Simulation summary

r2SCAN gives an atomically thin sheet of Sn2NBr a conduction-band effective mass of 0.29 m0.